## tetragonal ordered Ga₀.₇₅Al₀.₂₅P [P4̄m2]
PBEsol results
Debye characteristic temperature from elastic data: 451.4 K

## tetragonal SnS₂ [I4̄2d]
PET-OMAD-S+D3(BJ) (machine-learned potential) results
Debye characteristic temperature from elastic data: 209.1 K